crystal; symmetry; case; functional; remark; result
La(CO3)F; P-62m; calcium incorporated on the lanthanum sublattice; r2SCAN with HSE06 band edges; "further charges may be stable; The perfect crystal gains by a distortion that a defect or a carrier set off in another calculation, so it is probably unstable at 0 K, and these numbers are for the undistorted form"; "(0/−) defect level above the top of the valence band 1.49 eV; (0/−) defect level below the bottom of the conduction band 5.35 eV"
CuCdVO4(100) slab; Cmcm; outermost layer O, subsurface CuCdVO2, from the bulk band edges; r2SCAN meta-GGA; -; VBM depth below vacuum 5.04 eV
zinc-blende BAs; -; interstitial zirconium diffusion, neutral; RPA+ on r2SCAN's orbitals; this method missed its lab check; 3D migration barrier 2.34 eV
C9H7NO4Zn; C2/c; F on O's site, site 8f at 0.06 0.1 0.57; r2SCAN+rVV10 with HSE06 band edges; -; "(+/0) defect level above the top of the valence band 3.03 eV; (+/0) defect level below the bottom of the conduction band 1.66 eV; (0/−) defect level above the top of the valence band 4.41 eV; (0/−) defect level below the bottom of the conduction band 0.29 eV"
ordered CaGe0.5Si0.5N2; I-4; missing calcium atom, 2c site (0, 0.5, 0.25), in equilibrium with the host's decomposition products; r2SCAN with HSE06 band edges; -; formation energy for EF in the middle of the band gap 0.66 eV
Sc3Mg3Rh2(10-10) slab; P-62m; outermost layer a half-occupied layer of ScMg, subsurface Mg; r2SCAN meta-GGA; -; mean in-plane tensile surface stress 0.3 N/m
thortveitite-type Mn2P2O7(110) slab; -; outermost layer 2 O, subsurface Mn, from the bulk band edges; r2SCAN+U; -; E_vac − E_CBM 2.06 eV
NbSe2Cl2; P-1; self-localized hole; r2SCAN+rVV10; -; "EST 0.13 eV; Et − Ev 0.45 eV; energy cost of the lattice distortion 0.32 eV"
zinc-blende InP; -; nitrogen–beryllium defect pair (N_P–Be_In); HSE06 hybrid DFT; -; "E_bind (EF at the VBM, positive if bound) 0.40 eV; E_bind (EF at midgap, positive if bound) -0.14 eV; E_bind (EF at the CBM, positive if bound) -0.14 eV; E_bind (neutral pair from neutral constituents, positive if bound) -0.14 eV"
InGa2PaBr8; P2/m; -; r2SCAN+rVV10; -; formation enthalpy -1.04 eV atom⁻¹
TiO(SO4); Pnma; (101) surface, outermost layer O, subsurface 2 O and S, from the bulk band edges; HSE06 hybrid DFT; -; E_vac − E_CBM 6.16 eV
scheelite-type BaWO4; I41/a; O vacancy; HSE06 hybrid DFT; further charges may be stable; "(2+/0) defect level above the top of the valence band 3.47 eV; (2+/0) defect level below the bottom of the conduction band 2.84 eV; (0/−) defect level above the top of the valence band 5.86 eV; (0/−) defect level below the bottom of the conduction band 0.45 eV"